DFT results

Ga8P5As3 (Pm, #6)
functional: PBE+D3(BJ)
electron effective mass: 0.16 electron masses

FeCoNi2B4 (Pmm2, #25), under +1.5% shear between [100] and [010]
functional: DFT-PBE
magnetic moment: 0.2 μB per atom

BaSrHf2O6 (P4/mmm, #123)
functional: revPBE
calculated smallest direct gap: 3.779 eV

MgIn3 (I4/mmm, #139)
functional: DFT (LDA)
formation energy: -0.1 eV per atom

TeMoO6 (P4/mmm, #123)
functional: DFT-PBE
volume: 14 Å³ per atom

MoSiC2 (P63mc, #186)
functional: r²SCAN+D3(BJ)
density of states within about 0.2 eV of the Fermi level: 0.304 states/eV per atom

BaAg2SnS4 (I222), +1% biaxial strain in the (001) plane
functional: DFT-PBEsol
calculated band gap: 0.3 eV
measured: unstrained BaAg2SnS4 (orthorhombic, I222): band gap = 1.88 eV (single crystal)

VCo6PO12 (P1, #1)
functional: PBE+U
lattice constant a: 6.595 Å
lattice constant b: 6.605 Å
lattice constant c: 6.618 Å

ScLuAl2O6 (P-3m1, #164)
functional: DFT (LDA)
electron effective mass: 0.43 electron masses

HfZr2S6 (P-3m1, #164), biaxial ε∥ = -3.6%, (10-10) plane
functional: DFT (LDA)
volume: 17 Å³ per atom

V3PtSi4 (Pm)
functional: DFT-PBEsol
volume: 13 Å³ per atom

ZrTiGeSi3 (C2, #5)
functional: DFT-PBE
density: 5.136 g/cm³
mean distance to the nearest neighbour: 2.632 Å
lattice constant a: 5.018 Å
lattice constant b: 8.597 Å
lattice constant c: 5.095 Å
β of the conventional cell: 119.5 °